CCSD(T)//ωB97X-D3(BJ) gives the gas-phase dissociative ionization e⁻ + SbH2(NEt2) → SbH(NEt2) + H⁺ + 2 e⁻ (remark: not checked against measurements) a thermodynamic energy threshold E<sub>thr</sub> at 0 K of 16.22 eV.
r²SCAN-D4//ωB97X-D3(BJ) predicts that the gas-phase dissociative ionization e⁻ + Ta(CH2SiMe3)Cl4 → Ta(CH2SiMe3)Cl3 + Cl⁺ + 2 e⁻ (remark: not checked against measurements) has a thermodynamic energy threshold E<sub>thr</sub> at 0 K of 17.07 eV.
B2GP-PLYP-D3(BJ)//ωB97X-D3(BJ) gives the gas-phase dissociative ionization e⁻ + SiI(NMe2)2 → SiI(NMe2) + NMe2⁺ (rearranged) + 2 e⁻ (remark: not checked against measurements) a thermodynamic energy threshold E<sub>thr</sub> at 0 K of 7.79 eV.
CCSD(T)//ωB97X-D3(BJ) gives the gas-phase dissociative electron attachment e⁻ + MgCl(NEtMe) → MgCl + NEtMe⁻ (remark: not checked against measurements) a thermodynamic energy threshold E<sub>thr</sub> at 0 K of 2.41 eV.
CCSD(T)//ωB97X-D3(BJ) gives the gas-phase dissociative ionization e⁻ + NiCl2(OMe2) → NiCl2⁺ + Me2O + 2 e⁻ (remark: not checked against measurements; a ground state's spin is unsure) a thermodynamic energy threshold E<sub>thr</sub> at 0 K of 12.57 eV.
CCSD(T)//ωB97X-D3(BJ) predicts that the gas-phase dissociative ionization e⁻ + Te(tBu)Cl → Te(tBu)⁺ + Cl + 2 e⁻ (remark: not checked against measurements) has a thermodynamic energy threshold E<sub>thr</sub> at 0 K of 10.67 eV.
ωB97M-V//ωB97X-D3(BJ) predicts that the gas-phase dissociative ionization e⁻ + Ni(vtms)(CO)3 → Ni(CO)3⁺ + SiMe3(vinyl) + 2 e⁻ (vtms: vinyltrimethylsilane) (remark: not checked against measurements; far from the other functionals; the double hybrid and the other functionals disagree) has a thermodynamic energy threshold E<sub>thr</sub> at 0 K of 8.32 eV.
B2GP-PLYP-D3(BJ)//ωB97X-D3(BJ) predicts that the gas-phase dissociative ionization e⁻ + YCl2(NEt2) → YCl2 + NEt2⁺ (rearranged) + 2 e⁻ (remark: not checked against measurements) has a thermodynamic energy threshold E<sub>thr</sub> at 0 K of 8.91 eV.
CCSD(T)//ωB97X-D3(BJ) gives the gas-phase ion-pair formation e⁻ + Mo(allyl)(CO)2 → Mo(allyl)(CO)⁻ + CO⁺ + e⁻ (remark: not checked against measurements; some of this molecule's thresholds have a large triples correction; a ground state's spin is unsure) a thermodynamic energy threshold E<sub>thr</sub> at 0 K of 14.68 eV.
r²SCAN-D4//ωB97X-D3(BJ) gives the gas-phase dissociative ionization e⁻ + HfF(NMe2)2 → HfF(NMe2) + NMe2⁺ (rearranged) + 2 e⁻ (remark: not checked against measurements) a thermodynamic energy threshold E<sub>thr</sub> at 0 K of 10.08 eV.
B2GP-PLYP-D3(BJ)//ωB97X-D3(BJ) gives the gas-phase ion-pair formation e⁻ + Pt(MeCp)HMe2 → PtHMe2⁺ + MeCp⁻ + e⁻ (remark: not checked against measurements) a thermodynamic energy threshold E<sub>thr</sub> at 0 K of 8.76 eV.
PBE0-D3(BJ)//ωB97X-D3(BJ) predicts that the gas-phase dissociative ionization e⁻ + LaH(NMe2)2 → La(NMe2)2⁺ + H + 2 e⁻ (remark: not checked against measurements) has a thermodynamic energy threshold E<sub>thr</sub> at 0 K of 7.40 eV.